First-principles data

Compound	Space group	System	Theory	Remark	Result	measured
ZrPt2S3Se3	P3m1	substitutional Cl on the Se site (site 2 of 3), 1/12 substitution	rVV10	-	substitution energy 0.35 eV	-
FeB	Pnma	-	LDA	-	computed band gap 0.00 eV	band gap = 0 eV (a metal, no gap)
SbSe2	C2/m	nanosheet, layer count 1	r2SCAN+D3(BJ)	-	hole mass (harmonic mean over directions) 0.310 m_e	-
Ti2Mo3	R-3m	(11-20) surface, 6.6 Å film	r²SCAN	-	surface energy 2.57 J/m²	-
beryllium zinc selenide Be2Zn3Se5	R3m	-	HSE06	-	computed smallest direct gap 2.962 eV	-
MgAs2O6	P-31m	-	SevenNet-l3i5 (machine-learned potential)	without LO-TO splitting	highest zone-center phonon frequency 692 cm⁻¹	-
lithium uranium nitride Li2UN2	P-3m1	-	r²SCAN	doubtful: it includes the strain energy of another functional's geometry	formation energy -1.16 eV per atom	-
AuAg2In	I-4m2	Cd substituting for In, 1 in 8	r²SCAN	-	density of states within about 0.4 eV of the Fermi level 0.300 states/eV per atom	-
Cu2Al3 intermetallic	P-3m1	(11-20) slab, slab thickness = 6.1 Å	r2SCAN+D4	-	surface energy 1.30 J/m²	-
lead tin sulfide Pb4SnS5	R-3m	(11-20) slab, slab thickness = 8.3 Å	HSE06	-	ionization potential 4.68 eV	-
vanadium telluride VTe4	-	substitutional Sn on the vanadium site in a sheet, 1/4 substitution	r²SCAN	-	lattice constant a 6.387 Å; height between the outermost atoms 3.568 Å; mean distance from the doped site to its 8 nearest neighbours 3.193 Å; change in area per atom 2.798 %	-
magnesium boronitride (Mg3BN3)	P63/m	(0001) slab, slab thickness = 11.2 Å	r2SCAN+D4	-	surface energy 0.91 J/m²	-
Ca2AgGa3Al4 intermetallic	C222	substitutional Ge on the Ga site (4-fold site), 1/9 substitution	HSE06	-	substitution energy 0.21 eV	-
CaSnO3	Pnma	(100) surface, 8.5 Å film	HSE06	-	surface energy 1.37 J/m²	-
WReS4	-	sheet	r²SCAN	-	density of states within about 0.4 eV of the Fermi level 0.438 states/eV per atom	-
Sc4Sb2PS	Cmmm	-	r²SCAN	-	mean distance from P to its 6 nearest neighbours 2.752 Å	-
Ti2Si5C7	R3m	substitutional P on the Si site (site 2 of 5), with 20% phosphorus	r²SCAN	-	lattice constant a 3.113 Å; lattice constant c 55.17 Å; mean distance from the doped site to its 4 nearest neighbours 1.876 Å; change in volume per atom -0.766 %	-
scandium telluride ScTe2	Immm	-	PET-OMAD-S (machine-learned potential)	-	shear modulus (Hill average) 28.86 GPa; Young's modulus (Hill average) 73.56 GPa; Poisson's ratio (Hill average) 0.274; longitudinal speed of sound in a polycrystal 3.808 km/s; transverse speed of sound in a polycrystal 2.124 km/s; elastic Debye temperature 237.8 K	-
Ba2LaAu intermetallic	P4mm	substitutional Ga on the Au site, 1/8 substitution	HSE06	-	density of states within about 0.4 eV of the Fermi level 1.032 states/eV per atom	-
In2Ga2S3Se3	C2	(100) surface, 9.5 Å film	r²SCAN	-	ionization potential 6.03 eV	-
BaPt4Al6 intermetallic	P-6m2	neutral Pt monovacancy (8-fold site), supercell size: 33 atoms	r²SCAN	-	density of states within about 0.4 eV of the Fermi level 0.347 states/eV per atom	-
yttrium scandium indium nitride Y2Sc3InN6	Pmm2	-	r2SCANh	-	computed widest gap near the Fermi level 1.500 eV; computed gap between filled and empty levels 1.500 eV	-
In3GaAl4Sb7As	Pm	-	rSCAN	doubtful: it includes the strain energy of another functional's geometry	energy of mixing from In3GaAl4Sb8 and In3GaAl4As8 in the Pm structure 5.617 meV/atom	-
Hf5Pd3	P4/mmm	(110) surface, 9.1 Å film	HSE06	-	computed band gap 0.00 eV	-
K2WO3S	P-1	substitutional Nb on the W site, 1/4 substitution	LDA	-	computed widest gap near the Fermi level 2.524 eV; computed gap between filled and empty levels 0.504 eV	-
β-Ge3N4	P63/m	Zn substituting for Ge, 1 in 18	vdW-DF-cx	doubtful: the moment doesn't fit the electron count, so bands are partly filled on this k-mesh	net spin moment of the cell 1.654 μB; largest spin moment on one atom 0.526 μB	-
NbVMo6 intermetallic	P4/mmm	substitutional Ti on the Nb site, 1/4 substitution	r²SCAN	-	density of states within about 0.4 eV of the Fermi level 0.541 states/eV per atom	-
Ba3SrZr2S4Te4	Amm2	-	BLYP	doubtful: it includes the strain energy of another functional's geometry	formation energy -1.90 eV per atom	-
Sc2AgAl2 intermetallic	P4/mbm	neutral Al self-interstitial, supercell size: 30 atoms	r²SCAN	-	largest shift of a host atom 1.219 Å	-
In2GaP2Sb	Cm	-	SevenNet-l3i5 (machine-learned potential)	-	bulk modulus 53 GPa	-
tantalum molybdenum gallium carbide Ta3MoGa2C2	P3m1	(11-20) slab, slab thickness = 7.7 Å	r2SCAN+SOC	-	surface energy 2.63 J/m²	-
CdHg3S2Te2	Amm2	-	HISS+SOC	-	computed widest gap near the Fermi level 0.299 eV; computed gap between filled and empty levels 0.299 eV	-